Task: estimate the LAK with a full core hole on r²SCAN geometries result for an O atom (neighbours Ga at 1.82 Å (which has 4 O), In at 2.13 Å (6 O), In at 2.28 Å (6 O)) in amorphous oxide of In and Ga in the atomic ratio 3:1 (pristine structure from quench run 3, 1 eV line broadening, absolute energy scale set by the measured peak of ZnO) (remark: not checked against measurements; a learned potential made the glass).
Answer: O K-edge absorption cross section at the 1st of 2 peaks 0.95 Mb and oxygen K-edge photoabsorption cross section at peak 2 of 2 0.86 Mb

Q: What does r²SCAN-D4//PBE0-D3(BJ) give for the gas-phase reaction [Mg(NHMe)2]2 → 2 Mg(NHMe)2 (remark: not checked against measurements)?
A: The heat of dissociation at 298 K is 258.6 kJ mol⁻¹.

Q: What does DFT-r2SCAN give for an In atom (neighbours O at 2.04, 2.09, 2.09 and 2.52 Å; H at 1.75 Å; nearest metal Zn at 3.05 Å; 1.75 Å from the defect) at an O vacancy holding two H (charge 0; as two H on metals; the missing O was bonded to 1 In, 1 Ga and 1 Zn; nearest metals Ga at 2.0 Å, Zn at 2.2 Å, In at 2.2 Å, Ga at 3.0 Å and Zn at 3.7 Å) in underdense amorphous InGaZnO4 of density 4.75 g/cm³ (remark: not checked against measurements; a learned potential made the glass; with the core hole its sign may differ)?
A: The ΔE_B(In 1s, initial state) with respect to the pristine-film In average is 0.25 eV and the change in the atom's initial-state In 1s binding energy on introducing the defect is 0.15 eV.

Q: What does ωB97M-V//ωB97X-D3(BJ) give for the gas-phase dissociation HNEt2⁺ → CH3CH2NHCH2CH2 + H⁺ (parent molecule: diethylamine) (remark: not checked against measurements)?
A: The fragmentation energy at 0 K is 9.81 eV.

Task: estimate the r²SCAN ΔSCF result for a Ti atom (bonded to 5 N at 2.00 to 2.11 Å; in the electrode's outer plane) in a stack of TiN(001)/amorphous Al2O3/TiN(001) (remark: atoms' shifts narrowly missed their lab check; one small model of the interface; the stack has a lower, rebuilt form).
Answer: Ti 2p3/2 core-level binding energy referenced to E_F and calibrated against one experimental peak 455.21 eV and Ti 2p core-level shift relative to the mean binding energy inside the electrode 0.03 eV

Task: estimate the ωB97M-V/C-PCM//B3LYP-D4 result for Si-Si scission by H2O(l) (Si model cluster: Si(OH)3-SiH3) (model with 6 extra explicit waters, reacting associatively in pure water) (remark: this method missed its lab check; the change with temperature is unreliable).
Answer: log10(k_Eyring/s⁻¹) per bond at 80 °C in pure water -2.7 and log10(k_Eyring/s⁻¹) per bond at 160 °C in pure water -1.5

Task: estimate the ωB97M-V//PBE0-D3(BJ) result for the gas-phase reaction Mg(OMe)2 + NH3 → Mg(NH2)(OMe) + MeOH (remark: not checked against measurements).
Answer: heat of reaction at 298 K (ΔH, negative if exothermic) 56.3 kJ mol⁻¹, Δ_rG (298 K, 1 bar) 52 kJ mol⁻¹, Δ_rG (500 K, 1 bar) 47 kJ mol⁻¹ and Δ_rG (700 K, 1 bar) 41 kJ mol⁻¹

Q: What does r²SCAN-D4//ωB97X-D3(BJ) give for the gas-phase ion-pair formation e⁻ + AlMe2(PH3) → AlMe(PH3)⁺ + CH3⁻ + e⁻ (remark: not checked against measurements)?
A: The thermochemical threshold E_th(0 K) is 8.86 eV.

Task: estimate the transition-state theory on rev-vdW-DF2//r²SCAN+rVV10 result for the reaction [C6H5N]H* + SiH(NMe2)3 → [C6H5N]SiH(NMe2)2* + HNMe2 (SiH(NMe2)3 = tris(dimethylamino)silane) at a full inhibitor layer of aniline (bound by aniline → C6H6N* + ½ H2; 1.9 per nm²) on clean Ru(0001) surface (1.57 nm² slab cell, gas phase at 10 Pa) (remark: not checked against measurements; with estimated vibrations).
Answer: log10 of the rate constant from the adsorbed state in s⁻¹ at 250 °C 0.3

Q: What does BEEF-vdW on rev-vdW-DF2 geometries give for an ordered monolayer of the thiol C11H24OS (R-SH → RS* + ½ H2, R = 11-hydroxyundecyl) on bare Cu(111) surface (1-molecule cell, 4.55 molecules/nm²) (remark: not checked against measurements)?
A: The substrate work function before coating is 4.98 eV.

Q: What does LAK on r²SCAN geometries give for a Zn atom (neighbours O at 1.98, 1.99 and 2.00 Å; H at 1.71 Å; nearest metal Zn at 3.00 Å; 1.71 Å from the defect) at an O vacancy holding one H (charge -1; as H on metal; the missing O was bonded to 4 Zn; nearest metals Zn at 1.8 Å, Zn at 1.9 Å, Zn at 2.4 Å, Zn at 2.6 Å and Zn at 3.2 Å) in amorphous oxide of In and Zn in the atomic ratio 1:5 (remark: such values missed their lab check; a learned potential made the glass; it may ionize in a larger cell; metals trap two of the electrons, and in HSE06 such forms are almost never as stable as charge +1)?
A: The ⁶⁷Zn quadrupole coupling constant (C_Q) is -12.6 MHz and the η (EFG) is 0.57.

Task: estimate the ωB97X-D3(BJ) result for gaseous BHCl⁻ (singlet, anion of: chlorohydridoboron).
Answer: B–H distance 1.240 Å, B–Cl distance 1.916 Å and Cl–B–H valence angle 99 deg

Task: estimate the PBEsol (partly with r²SCAN force constants) + T-matrix and Boltzmann transport result for the point defect S_O in ZnO (charge state 0, defect concentration 1×10²⁰ cm⁻³, T = 300 K, within the RTA) (remark: the same calculation in r2SCAN missed its lab check).
Answer: frequency at which the cumulative κ_L reaches 50% of its total 1.9 THz and MFP below which phonons contribute 50% of the lattice thermal conductivity 130 nm

Q: What does r²SCAN+rVV10 give for a parallel bilayer of HfSe2 with its upper layer shifted 1/6 of the cell's long diagonal from AbC CaB stacking (sites lettered from the bottom, anions in capitals, AbC AbC is at 1/3) (remark: not checked against measurements)?
A: The relative stacking energy (AbC AbC taken as zero) is 52.71 meV per unit cell and the interlayer distance between facing atomic planes is 3.484 Å.

Q: What does RPBE//rev-vdW-DF2 give for SiBr2N(CH3)2(ads) → SiBrN(CH3)2(ads) + Br(ads) on Si-terminated TaSi2(10-12) (remark: not checked against measurements)?
A: The reaction energy with each species adsorbed separately is -0.22 eV.

Task: estimate the DFT-PBEsol result for a 2-atom Ti cluster on bare β-Mo2N(001) (lowest form found, unreacted with the surface) (remark: the same calculation in r2SCAN+rVV10 missed its lab check; rests on an intact structure that is metastable against reacting with the surface).
Answer: per-atom dissociation energy of the supported cluster into isolated adatoms 0.20 eV, dissociation energy for loss of one atom as an isolated adatom 0.41 eV, E_f/atom, referenced to the bulk metal 0.48 eV and mean adsorption energy per atom relative to free atoms (positive = exothermic) 5.34 eV

Task: estimate the HSE06-D3(BJ)//r²SCAN+rVV10 result for the etch step (*Ge)GeCl3 → *GeCl + GeCl2(g) (GeCl2 leaving; once the site has reacted with 2 Cl2) on Si0.5Ge0.5(100)-(2×1), with one Cl on each dimer atom (at a site where one Ge atom starts bonded to Cl at 2.17, Cl at 2.17, Cl at 2.18, Ge at 2.57 Å, 1.22 nm² cell) (remark: r2SCAN+rVV10 missed its lab check on barriers; a lower path may exist; includes the strain of a crowded layer; one random arrangement of the alloy).
Answer: activation energy barrier 0.55 eV, energy barrier of the back reaction from the adsorbed products 0.73 eV and effective barrier including desorption, defined as the largest rise from any state to a later state 0.58 eV

Q: What does r²SCAN+rVV10 give for wurtzite Al0.67Sc0.33N containing 8.33 at.% gallium relative to total cations (zero stress, one Al28Sc16Ga4N48 SQS supercell, best unconstrained minimum-energy path found for switching 48 f.u.)?
A: The volume per cation at the transition state is 23.41 Å³, the c/a ratio at the saddle point is 1.517 and the theoretical energy gap (at the transition state) is 3.25 eV.

Task: estimate the RPBE//r²SCAN+rVV10 result for the reaction Hf(CH3)2* + F* + Al(CH3)3(g) → Hf(CH3)3* + AlF(CH3)2(g) at a top Hf atom (originally bonded to 6 F) on HfF4(100) (1.52 nm² supercell) (remark: not checked against measurements).
Answer: reaction energy for uptake of the ligand 1.29 eV

Task: estimate the DFT-r2SCAN result for gallium-doped germanium (Fd-3m) with a substitutional dopant concentration of 6.8×10²⁰ cm⁻³ (1.56 at.%) (periodic arrangement of neutral dopant atoms, undoped bulk r2SCAN cell dimensions, without spin-orbit coupling, E_CBM evaluated at L) (remark: not checked against measurements).
Answer: energy shift on doping of the lowest component of the split conduction band minimum 0.037 eV, spectral weight carried by the lowest level arising from the conduction-band-edge splitting 74 %, doping-induced energy shift of the second level from the bottom of the split CB edge manifold 0.174 eV and Bloch spectral weight of the next-to-lowest level of the split CB edge 18 %

Q: What does transition-state theory on ωB97M-V//r²SCAN+rVV10 give for tricarbonyl(trimethylenemethane)ruthenium adsorbed on a full inhibitor layer of butanethiol (bound by BuSH + OH* → C4H9S* + H2O; 3.3 per nm²) on amorphous HfO2 surface with an OH density of 6.7 nm⁻² (surface cell area 1.19 nm²) (remark: not checked against measurements; one patch of a glass that a learned potential made; with estimated vibrations)?
A: The Arrhenius activation energy of molecular desorption at 250 °C is 0.67 eV, the log10 of the first-order rate constant for molecular desorption in s⁻¹ at 150 °C is 9.5, the log10 of the first-order rate constant for molecular desorption in s⁻¹ at 250 °C is 11.1 and the log10 of the first-order rate constant for molecular desorption in s⁻¹ at 350 °C is 12.1.

Q: What does ωB97M(2)//PBE0-D3(BJ) give for the gas-phase reaction Zn(NiPr2)2 → Zn(NHiPr)(NiPr2) + propene (remark: not checked against measurements)?
A: The heat of reaction at 298 K (ΔH, negative if exothermic) is 80.6 kJ mol⁻¹.

Task: estimate the r²SCAN ΔSCF on r²SCAN+rVV10 geometries result for a surface Mo atom (bonded to 10 Mo, and to 3 C of the adsorbate; 0.1 Å above the adsorbate-free surface's top heavy atom) beside intact adsorbed pyridine on bare Mo(110) (coverage 0.89 per nm²) (remark: its lab check passed, but had no case like this).
Answer: Mo 3d5/2 core-level binding energy relative to E_F (calibrated against one experimental peak) 227.77 eV, Mo 3d5/2 chemical shift referenced to the substrate's own Mo 3d5/2 line -0.12 eV, initial-state contribution to the Mo 3d5/2 core-level shift relative to the substrate peak -0.04 eV and final-state term of ΔE_B(Mo 3d5/2) relative to the substrate peak -0.08 eV

Task: estimate the transition-state theory on r²SCAN+rVV10 result for the reaction Ru(dmbd)(CO)3 → Ru(dmbd)(CO)2* + CO* (Ru(dmbd)(CO)3 = tricarbonyl(2,3-dimethylbutadiene)ruthenium) at a full inhibitor layer of acetic acid (bound by AcOH → C2H3O2* + ½ H2; 5.6 per nm²), less one molecule per cell, on TiN(100) (clean surface) (1.78 nm² slab cell, gas phase at 10 Pa) (remark: not checked against measurements; its electronic state is in doubt; no saddle was found; the product can fall back, so it assumes a further step that takes 1 s; the products lie above the transition state; with estimated vibrations).
Answer: log10(r_net / s⁻¹) per site at 150 °C, competing reactions neglected -15.9, log10(r_net / s⁻¹) per site at 250 °C, competing reactions neglected -16.0 and log10(r_net / s⁻¹) per site at 350 °C, competing reactions neglected -16.0

Q: What does DFT-r2SCAN give for substitutional Al at the Ti site in an amorphous HfO2 stack between Ti3AlC(001) electrodes (7.2×10¹³ cm⁻² in the electrode's outermost atomic plane at interface 1, on a site with bonds to 4 Al, 1 C and 1 O) (remark: one site in one model)?
A: The d(Al–O), shortest bond of the Al atom is 1.87 Å and the QTAIM atomic charge of Al is 1.44 e.

Q: What does r²SCAN+rVV10//rev-vdW-DF2 give for the CH3C(CH)N* + O* → CH3C(C)N* + OH* step on the (0001) surface of Co (remark: not checked against measurements)?
A: The reaction energy with each species adsorbed separately is 0.42 eV.

Task: estimate the r²SCAN+rVV10 result for the reaction InCl(g) → InCl* (adsorption of a growth species) on clean GaP(001)-2×4 with mixed dimers (cell area 2.36 nm²) (remark: not checked against measurements).
Answer: adsorption energy (negative if bound) -1.40 eV

Task: estimate the r²SCAN+rVV10 result for NMe3 adsorbed on bare monoclinic WO3(001) (associative (non-dissociative) adsorption at 0.92 nm⁻²).
Answer: ΔE_ads (negative means binding) -1.16 eV

Q: What does ωB97M-V//r²SCAN+rVV10 give for the reaction [C2H5S2]* + MoO2Cl2 → Cl* + [C2H5S2]MoO2Cl at a full inhibitor layer of 1,2-ethanedithiol (bound by ethanedithiol + OH* → C2H5S2* + H2O; 2.7 per nm²) on amorphous Al2O3 surface with an OH density of 7.2 nm⁻² (surface cell area 1.11 nm²) (remark: not checked against measurements; an unconfirmed saddle; one patch of a glass that a learned potential made; the slab has a lower form)?
A: The transition-state energy relative to the separated reactants is -0.59 eV and the reaction barrier from the adsorbed state is 0.52 eV.

Task: estimate the PBEsol on r²SCAN+rVV10 geometries result for a wurtzite Al0.75Y0.25N(0001) film sandwiched between N-terminated NbN(111) electrodes under short-circuit conditions (film thickness 8 cation planes, less abundant cation ordered in zigzag chains, rock-salt-structured NbN strained in-plane to match the film, atomically sharp interfaces, single-domain state) (remark: not checked against measurements; the electrode is strained by up to 7.4%; an electrode reconstructed).
Answer: E_⊥ in the film (normal to the film plane, negative if opposing P) -1.6 MV/cm

Q: What does rev-vdW-DF2 give for Ru* on Al-terminated RuAl(100) with CH3* preadsorbed at a coverage of 5.6 nm⁻² (supercell area of 1.07 nm²)?
A: The shortest Ru-Al distance (adsorbate Ru, surface Al) is 2.51 Å and the shortest bond from adsorbate Ru to surface Ru is 3.00 Å.

Task: estimate the DFT (LDA) result for Sr-doped monoclinic HfO2 (P21/c) with Sr on 3.12% of cation sites and charge-compensating vacancies on 1.56% of O sites (epitaxially strained to the (001) plane of the polar phase at +1% biaxial strain, in its own lowest-energy orientation, single Hf31SrO63 SQS) (remark: not checked against measurements).
Answer: ΔE vs. polar Pca21 film -36.2 meV per formula unit